First-principles data

| Formula | Space group | Case | Theory | Remark | Result |
|---|---|---|---|---|---|
| ordered Mg₀.₅Hg₀.₅Se | I4̄2d, tetragonal | Ga incorporated on the Mg sublattice (Ga(Mg)), 1 in 10 | HSE06 hybrid DFT | doubtful: it includes the strain energy of another functional's geometry | substitution energy 2.17 eV |
| Sr₂Ca₂Sn₃PbTe₈ | C2/m, monoclinic | - | r2SCAN meta-GGA | - | formation energy per atom -1.11 eV atom⁻¹ |
| Nb₅Al | C2/m, monoclinic | - | r2SCAN meta-GGA | - | lattice parameter a 4.495 Å; b-axis lattice constant 13.68 Å; lattice constant c 3.444 Å |
| Hf₂RhAu₃ | P4mm, tetragonal | neutral missing Au atom (V(Au)) (next to 1 Au, 5 Hf and 4 Rh), 24-atom cell, from the pure elements | r2SCAN meta-GGA | doubtful | formation enthalpy 1.87 eV |
| InCdTiCl₆ | P312, trigonal | - | DFT (PBEsol) | - | net magnetic moment μ 0.11 μ_B/atom |
| GeCSi6 | Cmm2 | - | PET-MAD-S 1.6 (machine-learned potential) | - | volume per atom 18.8 Å³ per atom |
| LiLuSTe | P3m1, trigonal | (112̄0) surface plane, 10.2 Å film | DFT-LDA | - | ionization energy 5.25 eV |
| Zr3Ta2AlC2 | P3m1 | Zn substituting for Al, 1 in 4 | DFT (PBEsol) | - | density of states within about 0.4 eV of the Fermi energy 0.662 states/eV per atom |
| NbVC | Pnma, orthorhombic | (0 1 0) surface plane, 8.9 Å film | r2SCAN meta-GGA | - | work function φ 3.39 eV |
| InAl₅P₆ | C222, orthorhombic | neutral antisite In on the P sublattice (In(P)) (next to 4 Al), 24-atom cell, from the pure elements | DFT-LDA | doubtful: it includes the strain energy of another functional's geometry | formation enthalpy 3.62 eV |
| TiNi₅Si | P4/mmm, tetragonal | neutral antisite Ni on the Ti sublattice (Ni(Ti)), 28-atom cell | DFT (PBEsol) | - | density of states within about 0.4 eV of the Fermi energy 0.548 states/eV per atom; spin polarization near the Fermi level -9.47 %; cell spin magnetic moment 0.862 μB; max. atomic spin moment m_s 0.419 μB |
| Cu2InMnSe4 | I-42m | Ga substituting for In, 1 in 4 | HSE06 hybrid DFT | - | cell spin magnetic moment 16 μB; max. atomic spin moment m_s 4.274 μB |
| LaPdGa₅ | P4/mmm, tetragonal | Ce incorporated on the La sublattice (Ce(La)), 1 in 4 | DFT-LDA | - | density of states within about 0.4 eV of the Fermi energy 0.559 states/eV per atom |
| UVC2 | Pnma | (100) surface, 13.8 Å film | CHGNet 0.3.0 (machine-learned potential) | - | surface formation energy 2.40 J/m² |
| Lu5Ge3O | P63/mcm | neutral O vacancy, 36-atom cell, from the pure elements | AM05 | doubtful: it includes the strain energy of another functional's geometry | formation enthalpy 5.87 eV |
| BaNiSn | P2₁3, cubic | (1 1 0) surface plane, 9.7 Å film | r2SCAN meta-GGA | - | density of states within about 0.2 eV of the Fermi energy 0.489 states/eV per atom |
| RuIr₂Co₂ | - | slab model of the (0001) surface, about 10 Å thick (on the ordered crystal's own axes), with Cu for the outermost Ir | HSE06 hybrid DFT | - | net magnetic moment μ 1.02 μ_B/atom |
| Mn₂FeSn | F4̄3m, cubic | (1 1 0) surface plane, 6.3 Å film | DFT (PBEsol) | - | work function φ 4.43 eV |
| BaCu2Ga5 | Immm | (010) surface, 7.1 Å film | PET-OMat-S (machine-learned potential) | - | surface formation energy 0.77 J/m² |
| HfTi7N8 | C2/m | O substituting for N (site 2 of 4), 6.25% O | r2SCAN meta-GGA | - | lattice parameter a 19.84 Å; b-axis lattice constant 3.032 Å; lattice constant c 5.251 Å; average distance from the dopant site to its 6 nearest neighbors 2.230 Å; per-atom volume change ΔV/V_0 0.189 % |
| Pd₈SbTe₂ | - | slab model of the (100) surface, about 7 Å thick (on the ordered crystal's own axes), with S for the outermost Te | MVS | - | density of states within about 0.2 eV of the Fermi energy 0.441 states/eV per atom |
| La₂Ni₂SbP | P6̄m2, hexagonal | Au incorporated on the Ni sublattice (Au(Ni)) (next to 3 Sb), 1 in 8 | r2SCAN meta-GGA | - | lattice parameter a 4.241 Å; lattice constant c 8.486 Å; average distance from the dopant site to its 3 nearest neighbors 2.601 Å; per-atom volume change ΔV/V_0 2.177 % |
| CaB₂GeO₆ | R3̄, rhombohedral | In incorporated on the Ge sublattice (In(Ge)), 1 in 4 | HLE16 | - | calculated maximum bandgap in the neighbourhood of the Fermi energy 5.002 eV; calculated electronic gap between occupied and empty levels 0.000 eV |
| SiGe | C2 | - | r2SCAN meta-GGA | - | lattice parameter a 12.40 Å; b-axis lattice constant 5.548 Å; lattice constant c 8.771 Å |